First-principles data

monoclinic Fr₂TlInI₃Br [Pm]; PBEsol+SOC (remark: doubtful: it includes the strain energy of another functional's geometry); enthalpy of mixing ΔH_mix from the Pm end members Fr₂Tl₂I₃Br and Fr₂In₂I₃Br -0.039 meV/atom